Calculated properties

crystal	space group	case	method	result
GaIn₃Mg₄Ba₂	No. 21	tin dopant on an indium site (Sn_In) (5-fold site), substituted fraction x = 1/9	r2SCAN meta-GGA	lattice constant a 6.851 Å; lattice constant b 6.911 Å; lattice constant c 12.27 Å; mean distance from the doped site to its 5 nearest neighbours 2.905 Å; change in volume per atom -0.312 %
AlGa₆As₇	No. 119	phosphorus dopant on an arsenic site (P_As) (site 4 of 4), substituted fraction x = 1/14	r2SCAN meta-GGA	lattice constant a 3.999 Å; lattice constant c 39.54 Å; mean distance from the doped site to its 4 nearest neighbours 2.391 Å; change in volume per atom -0.813 %
Au5Sn	R32	Na substituting for Au (next to 10 Au and 2 Sn), 1 in 20	r2SCAN meta-GGA	lattice constant a 5.164 Å; lattice constant c 14.41 Å; mean distance from the doped site to its 12 nearest neighbours 2.976 Å; change in volume per atom 0.429 %
Nb₅Ta₄	No. 164	-	r2SCAN meta-GGA	lattice constant a 4.677 Å; lattice constant c 8.558 Å; density 12.17 g/cm³; mean distance to the nearest neighbour 2.838 Å; shortest distance between two atoms 2.835 Å
PbGe₂Br₆	No. 166	-	r2SCAN+rVV10	lattice constant a 4.095 Å; lattice constant c 57.38 Å
GaAg₂CaS₄	No. 121	-	r2SCAN meta-GGA	lattice constant a 6.863 Å; lattice constant c 7.099 Å; density 4.508 g/cm³; mean distance to the nearest neighbour 2.421 Å; shortest distance between two atoms 2.287 Å
Al₃CuTi₄	No. 123	-	r2SCAN meta-GGA	lattice constant a 2.808 Å; lattice constant c 15.78 Å
PdLa	No. 62	-	r2SCAN meta-GGA	lattice constant a 7.478 Å; lattice constant b 4.723 Å; lattice constant c 5.786 Å
NbTi₂Si₂	No. 127	-	r2SCAN meta-GGA	lattice constant a 6.700 Å; lattice constant c 3.422 Å; density 5.293 g/cm³; mean distance to the nearest neighbour 2.506 Å; mean distance from Nb to its 4 nearest neighbours 2.646 Å
Ge₃Sn₂SiN₈	No. 6	aluminum dopant on a tin site (Al_Sn) (site 1 of 2), substituted fraction x = 1/4	r2SCAN meta-GGA	lattice constant a 8.119 Å; lattice constant b 3.122 Å; lattice constant c 8.158 Å; mean distance from the doped site to its 4 nearest neighbours 1.848 Å; change in volume per atom -2.261 %
B1 InAs	-	copper dopant on an indium site (Cu_In), substituted fraction x = 1/16	r2SCAN meta-GGA	lattice constant a 5.652 Å; mean distance from the doped site to its 6 nearest neighbours 2.617 Å; change in volume per atom -1.786 %
VMoSe₄	No. 164	gallium dopant on a vanadium site (Ga_V), substituted fraction x = 1/6	rVV10	lattice constant a 3.386 Å; lattice constant c 25.93 Å; mean distance from the doped site to its 6 nearest neighbours 2.661 Å; change in volume per atom 1.244 %